orthorhombic ScNiAl (Cmcm), (011) surface, no spin by r2SCAN => surface energy 1.74 J/m2
monoclinic AuSb<sub>16</sub>F<sub>47</sub> (Cm), (310) surface by r²SCAN+rVV10 => surface energy 0.36 J/m2